Computed values

| Crystal | Symmetry | Case | Functional | Remark | Result |
|---|---|---|---|---|---|
| Ni2Zn3Ge | Fd-3m | structure optimized with r2SCAN | r2SCAN + spin-orbit coupling + Boltzmann transport with a constant mean free path | the same calculation in r2SCAN missed its lab check | ordinary low-field Hall coefficient R_H at 295 K (negative for electrons) 2.29 ×10⁻¹⁰ m³/C |
| Zr2InC MAX phase | - | structure optimized with r2SCAN | LAK + Boltzmann transport with a constant relaxation time | the same calculation in r2SCAN missed its lab check on Hall coefficients for a constant mean free path; the mean Hall coefficient's sign depends on the scattering that is assumed; so anisotropic that a polycrystal's value can lie far from the mean | ordinary low-field Hall coefficient R_H for B ∥ a at 295 K (negative for electrons) -5.50 ×10⁻¹⁰ m³/C; ordinary part of the weak-field Hall coefficient at 295 K for H//c (R_H < 0 if electron-like) 2.16 ×10⁻¹⁰ m³/C; ordinary R_H at 295 K (low-field limit, directional average, negative if electron-like) -2.95 ×10⁻¹⁰ m³/C |